r2SCAN+rVV10 gives Mg2WMo5S8 in P1, No. 1 a G of 52 GPa and a modulus of elasticity of 133 GPa. r²SCAN predicts that TaNi2Ru in P4_2/mmc, No. 131 has a maximum local magnetic moment of 0.34 Bohr magnetons, a saturation magnetisation μ_0M_s of 0.14 T, an absolute spin polarisation at the Fermi level of 41 % and a magnetic energy difference ΔE = E_other − EFM (lowest-energy other order) of 8 meV per magnetic atom. r²SCAN predicts that VWO4 in Pbcn, No. 60 has a bulk modulus of 237 GPa. r²SCAN predicts that the (10-10) surface plane of Pt3Te8 in R-3, No. 148 has a surface energy of 0.26 J m-2. r²SCAN predicts that the (110) surface plane of lead aluminate in Ama2, No. 40 has a surface energy of 1.27 J m-2. an optimally tuned hybrid with spin-orbit coupling gives MgBe3Te4 in P-4m2, No. 115 a calculated E_gap of 2.98 eV. RPBE gives the (001) surface plane of Ni2SnTe3 in P2_1, No. 4 a hydrogen adsorption energy calculated with the RPBE functional of 0.19 eV, a DFT-RPBE CO adsorption energy of -0.66 eV and a RPBE adsorption energy difference ΔE_H − ΔE_CO of 0.85 eV. r2SCAN+D4 predicts that Ta5SeS2 in P4mm, No. 99 has a V/N of 18.1 Å³/atom.